Calculated properties

At the hybrid DFT (HSE06) level, wurtzite Al0.75Sc0.25N with Si on 4.17% of the cation sites and C on 4.17% of the anion sites (stress-free, one quasi-random Al34Sc12Si2C2N46 cell) (remark: the same calculation in r2SCAN+rVV10 missed its lab check) shows a square of the thickness-mode electromechanical coupling factor k_t of 18.3 %. At the DFT (PBEsol) level, S-segregated Cu(111)/wz-AlN(000-1) coincidence interface, N-terminated (solute coverage 1 atom per 0.72 nm², 13:9 coincidence cell, 13.9° rotation, AlN strained -2.2% and -2.2%) (remark: the same calculation in r2SCAN missed its lab check; an idealized interface, with no sites tried inside the AlN; the fracture surfaces are metastable; the conductor would break within itself first; includes a transfer of charge that parted faces wouldn't have) shows a solute-induced change in the work of separation per solute atom in the Rice-Wang model, solute on the AlN side after fracture (negative = embrittling) of -3.09 eV. According to a mean-field microkinetic model on r2SCAN+rVV10//rev-vdW-DF2 (worse than guessing on published processes), thermal ALD of Rh on Rh(111) from Rh(Me-amd)(CO)2, then CH3CH2I, then H2 (doses: 10 Pa for 2 s then 100 Pa for 10 s then 100 Pa for 10 s, with 5 s purges, Me-amd: N,N'-dimethylacetamidinate) (remark: this model missed its lab check; the model has no sink for the precursor's carbon, so any that stays limits growth; the slab's lower magnetic state isn't used; self-limited growth) has a net Rh atom uptake per ALD cycle at 300 °C of 2.9 atoms/nm². At the optB88-vdW//rev-vdW-DF2 level, *CH3NHCH → *CH3NHC + *H on the Al/Co-terminated CoAl(110) facet (remark: not checked against measurements) shows a surface reaction energy ΔE, each adsorbate in its own cell of -0.95 eV. At the r2SCAN+rVV10 level, a surface Si atom (bonded to 3 O, and to O of the adsorbate; 1.9 Å below the adsorbate-free surface's top heavy atom) beside reacted H2O2 (split into OH (on Si) and CH4O (with CH3 from the slab, with no bond to the surface)) on CH3-terminated amorphous SiO2 (4.1 Si-CH3 nm⁻²) (adsorbed at an areal density of 0.69/nm²) (remark: one small patch, and a learned potential made the glass; other products may be lower) shows a shortest Si–O bond length of 1.62 Å, a maximum Si–O bond length of 1.65 Å and a Si(surface)-O(adsorbate) bond distance of 1.60 Å. According to LAK on r2SCAN geometries, an O atom (neighbours Zn at 1.97 Å (which has 4 O), Zn at 2.02 Å (4 O), Zn at 2.03 Å (4 O), In at 2.10 Å (4 O); 3.08 Å from the defect) at an O vacancy (charge +1; the missing O was bonded to 1 In and 3 Zn; nearest metals Zn at 1.7 Å, In at 1.8 Å, Zn at 2.2 Å, Zn at 2.7 Å and In at 3.2 Å) in non-crystalline In-Zn oxide of metal composition In:Zn = 1:2 (remark: not checked against measurements; a learned potential made the glass; it may ionize in a larger cell; this form is never the stable one in HSE06) has a contact hyperfine parameter for O-17 of -68.0 MHz, a smallest-magnitude principal value of the ¹⁷O hyperfine tensor of -54.0 MHz, a principal ¹⁷O hyperfine coupling constant of intermediate magnitude of -54.0 MHz and a ¹⁷O hyperfine tensor eigenvalue of greatest magnitude of -96.0 MHz. According to HSE06 on r2SCAN+rVV10 geometries, rock-salt GaN co-doped with 25 at.% Mg and 25 at.% Ti (cation basis) (no applied stress, one SQS realization with cell contents Ga24Mg12Ti12N48) (remark: this method missed its lab check) has a calculated band gap E_g (counting any defect levels) of 2.21 eV. At the r2SCAN+rVV10 level, Hf0.5Zr0.5O2, tetragonal, S.G. P42/nmc, 6.25% of cation sites occupied by Ti (polar-phase (111) in-plane lattice, ε_∥ = -1%, this phase in its lowest-energy epitaxial orientation, single quasirandom Hf15Zr15Ti2O64 supercell) (remark: not checked against measurements; the tetragonal cell is distorted, and is tetragonal only on average) shows an ε_∞ (mean) of 4.94. According to DFT (r2SCAN), an O atom (of a hydroxyl; neighbours Zn at 2.12 Å (which has 4 O), In at 2.25 Å (5 O), In at 2.40 Å (6 O); H at 0.970 Å; 0.97 Å from the defect) at interstitial H (charge +1; as a hydroxyl; nearest metals In at 2.8 Å, Zn at 2.9 Å, In at 3.0 Å, Zn at 3.0 Å and In at 3.1 Å) in low-density a-InGaZnO4 model with ρ = 5.24 g·cm⁻³ (remark: such values missed their lab check; a learned potential made the glass; includes a lasting rearrangement of the glass) has a ¹⁷O quadrupole coupling constant (C_Q) of -6.12 MHz and an asymmetry η_Q of the quadrupole coupling tensor of 0.07. According to harmonic transition-state theory on rev-vdW-DF2, the reaction O2* → 2 O* on Ir(111) precovered with 1.9 (MeCp) per nm² (1.61 nm² of surface per periodic cell) (remark: this method missed its lab check on clean surfaces' barriers) has a base-10 logarithm of the forward reaction rate constant in s⁻¹ at 200 °C of 12.3, a base-10 logarithm of the forward reaction rate constant in s⁻¹ at 300 °C of 12.4, a base-10 logarithm of the forward reaction rate constant in s⁻¹ at 400 °C of 12.5 and a log10 of the reverse rate constant in s⁻¹ at 300 °C, per site at unit coverages of -7.4. At the LAK level, CaCu5-type LaCu5 (P6/mmm, #191) (geometry optimized at the r²SCAN level) shows a ρ₀λ product along a (constant mean free path approximation) of 13.8 ×10⁻¹⁶ Ω m², a c-axis ρ₀λ figure of merit in the constant-mean-free-path approximation of 6.74 ×10⁻¹⁶ Ω m² and a ρ·λ (constant-MFP model, with ρ taken as 3/Tr σ) of 10.2 ×10⁻¹⁶ Ω m². At the r2SCAN+rVV10 level, centrosymmetric orthorhombic (Pbcn) HfO2 with Gd dopants on 3.12% and Ta dopants on 3.12% of the metal sites (no applied stress, one SQS realization with cell contents Hf30GdTaO64) (remark: not checked against measurements; 4f levels left out) shows a calculated band gap E_g (counting any defect levels) of 4.83 eV. At the rev-vdW-DF2//r2SCAN+rVV10 level, TaCl5 adsorbed on bare Si(100), with buckled dimers (p(2×2)) (coverage 0.85 per nm², intact) (remark: the same calculation in r2SCAN+rVV10 missed its lab check; partly dissociated, with a bond stretched by over 18%; at best metastable, as a reacted form is lower in r2SCAN+rVV10) shows an E_ads (negative for stable adsorption) of -2.02 eV. According to RPBE + dilute-defect thermodynamics, a V_Lu center in cubic Al3Lu (Pm-3m, #221) (remark: the same calculation in r2SCAN missed its lab check on diffusion in compounds) has an E_f^eff (300 °C, stoichiometric) of 1.10 eV, an Arrhenius formation energy at 300 °C in Al-rich material (0.2 at.% excess Al) of 0.07 eV and an Arrhenius formation energy at 300 °C in Lu-rich material (0.2 at.% excess Lu) of 2.55 eV. At the DFT (PBEsol) level, L21 Ni2VAl (geometry optimized at the r²SCAN level) (remark: the lattice has imaginary phonons at 295 K in one or more functionals) shows an areal ballistic conductance for transport normal to the (001) plane of 0.700 ×10¹⁵ S/m², an areal ballistic conductance for transport normal to the (110) plane of 0.729 ×10¹⁵ S/m² and an areal ballistic conductance for transport normal to the (111) plane of 0.750 ×10¹⁵ S/m². According to r2SCAN+rVV10, the reaction SiHCl3(g) → SiCl3* + H* (dissociative adsorption) at neighbouring atoms of two dimers in one row (bare Ge and bare Ge) on bare Si(001)-2×1 surface (cell cross-section 2.36 nm² parallel to the surface) (remark: not checked against measurements; a state with two lone dangling bonds may have a lower, spin-polarized form) has an energy of reaction, from isolated reactants to product of -1.75 eV.